{"formula": "monoclinic La2Y3N4", "sg": "C2/m, monoclinic", "xc": "r²SCAN", "calculated band gap [eV]": 0.00}
{"formula": "CaCuF6", "sg": "R-3m", "xc": "HSE06", "calculated band gap [eV]": 0.14}
{"formula": "orthorhombic Na3VB6O13", "sg": "P2_12_12_1, orthorhombic", "case": "structure relaxed at the r²SCAN level", "xc": "G0W0 from PBE", "calculated band gap [eV]": 6.43}
{"formula": "tetragonal LaScO2S", "sg": "P4mm, tetragonal", "xc": "GW (G0W0 from r²SCAN)", "calculated band gap [eV]": 4.99}
{"formula": "tetragonal Ag2CuSbS4", "sg": "I-42m, tetragonal", "xc": "GW (G0W0 from HSE06)", "calculated band gap [eV]": 0.99}
{"formula": "monoclinic SrAg2IrCl8", "sg": "P2/m, monoclinic", "xc": "HSE06", "calculated band gap [eV]": 0.29}
{"formula": "hashemite (barium chromate)", "case": "structure relaxed at the r²SCAN level", "xc": "G0W0 from HSE06", "calculated band gap [eV]": 5.36, "expt.": "band gap = 2.6 eV"}
{"formula": "orthorhombic ordered Ba0.25Sr0.75", "sg": "Immm, orthorhombic", "xc": "r²SCAN", "calculated band gap [eV]": 0.00}
{"formula": "monoclinic Cs2LiMn(CN)6", "sg": "C2/m, monoclinic", "xc": "HSE06", "calculated band gap [eV]": 2.41}
{"formula": "hexagonal ZnO (zinc(II) oxide)", "sg": "P6_3mc, hexagonal", "xc": "GW (G0W0 from r²SCAN)", "calculated band gap [eV]": 2.99, "expt.": "ZnO (hexagonal): band gap = 3.3 eV (298 K, direct, approximate)"}
{"formula": "cubic K2NaMgF6", "sg": "Fm-3m, cubic", "xc": "HSE06", "calculated band gap [eV]": 0.45}
{"formula": "La2MgTiO6", "sg": "P21/c", "xc": "GW (G0W0 from r²SCAN)", "calculated band gap [eV]": 5.23}